Computed values

slab model of the orthorhombic Pca21 HfO₂ (100) surface (free-standing, 6 cation layers), polar axis ∥ c, double-sided HCl adsorption at 1 per 25 Å² per face; r2SCAN+rVV10 (remark: not checked against measurements); polar displacement at the film center normalized to the bulk value (along the bulk polar direction) 93 %; abs. IP polar displacement, cations vs. anions, film center 0.267 Å; mid-film cation–anion polar displacement (out-of-plane magnitude) 0.000 Å